DFT results

| crystal | case | method | remark | closest Ta-C separation at the solute atom [Å] | closest Ta-Mo separation at the solute atom [Å] | Bader charge of solute Ta [e] | Hirshfeld magnetic moment on the Ta solute atom [μB] | site volume of the Ta solute from Voronoi tessellation [Å³] |
|---|---|---|---|---|---|---|---|---|
| Ta at the coincidence interface of Mo(110) with two sheets of graphene | most stable site, one solute atom per 1.12 nm², matched at 16:22 surface cells, rotated by 6.2°, graphene strained by -0.1% and -2.6% | r2SCAN+rVV10 | an idealized interface, with no sites tried inside the graphene | 2.46 | 2.76 | 0.75 | 0.00 | 15.8 |